DFT results

An O atom (bonded to 1 In, 1 Ga and 1 Zn; to 1 In, 2 Ga and 1 Zn without the defect; 3.65 Å from the defect) at an O vacancy (charge +2; the missing O was bonded to 1 In, 1 Ga and 2 Zn; nearest metals Zn at 1.8 Å, Zn at 1.8 Å, Ga at 2.7 Å, In at 3.0 Å and Zn at 3.0 Å) in a-InGaZnO₄ model prepared by cooling at 3 K/ps was studied in HSE06 on r²SCAN geometries (remark: such values missed their lab check; a learned potential made the glass; includes a lasting rearrangement of the glass; the sign means little, as η is near 1), where its nuclear quadrupole coupling constant C_Q of ¹⁷O equals 3.06 MHz. NH₃* → NH₂* + H* on Mo(110) precovered with 10.7 F/nm² (1.12 nm² cell) was studied in harmonic transition-state theory on rev-vdW-DF2 (remark: this method missed its lab check on clean surfaces' barriers; the layer has a lower arrangement that the search missed; the barrier may be too high, as the path starts above the reactants' lowest state), where its log10 k_f(200 °C) in s⁻¹ equals 4.6, its log10 k_f(300 °C) in s⁻¹ equals 6.0, its log10 k_f(400 °C) in s⁻¹ equals 7.0 and its log10(k_rev/s⁻¹) at 300 °C, per site at unit coverages equals 1.5. Within LAK, Al5W [P6322] (r2SCAN structure) is found to have a ρ₀λ product along a (constant mean free path approximation) of 22.5 ×10⁻¹⁶ Ω m², a ρλ along the c axis at constant λ of 28.7 ×10⁻¹⁶ Ω m² and a resistivity × mean free path (constant MFP, based on direction-averaged conductivity) of 24.2 ×10⁻¹⁶ Ω m². Within DFT-r2SCAN, interstitial oxygen at the Σ3 (111)[1-10] symmetric tilt GB in IrAl (CsCl structure type) (one solute atom per 0.62 nm²) (remark: not checked against measurements) is found to have an energy of the solute at its most stable segregation site minus that at an interstitial site in bulk IrAl of -2.54 eV. the first transition state for Zr–O bond cleavage in ZrF₃-OZr(OH)₃ (ZrO₂ cluster model) by HCl in water (3 further explicit waters, etchant at 1 mol/L, its parts already together, a path on which the metal first binds the new group; at this point: Zr-Cl forms) was studied in B3LYP-D4/C-PCM, where its internuclear distance of the scissile Zr–O bond to the leaving group equals 2.070 Å, its imaginary frequency magnitude equals 58 cm^-1, its length of the partially formed Zr-Cl bond equals 3.639 Å and its bond angle between the attacking and departing groups equals 73 °. Measurements on NiSi2 (Fm-3m) find a work function of 5.03 eV. The (111) surface of NiSi2 [Fm-3m] (outer planes as cut: Ni/Si/Si/Ni at depths of 0.0/0.8/2.4/3.1 Å) was studied in optB88-vdW//rev-vdW-DF2 (remark: not checked against measurements), where its E_vac − E_F equals 4.5 eV. Within rev-vdW-DF2, ring opening of adsorbed cyclo[CH(O)CHCHCHCH] to CHCHCHCHCHO* on Ir(111) (remark: this method missed its lab check) is found to have an activation barrier relative to the adsorbed reactant of 0.77 eV. Within r²SCAN+rVV10, SiMe3(OEt) adsorbed on bare Ru(0001) (coverage 0.99 per nm², intact) (remark: at best metastable, as a reacted form is lower in r2SCAN+rVV10) is found to have an E_def(surface) of 0.07 eV, an adsorbate strain energy (distortion/interaction analysis) of 0.15 eV, an interaction energy of adsorbate and substrate frozen in their adsorbed geometries of -1.35 eV and a nonlocal correlation contribution to the adsorption energy (dispersion) of -0.71 eV.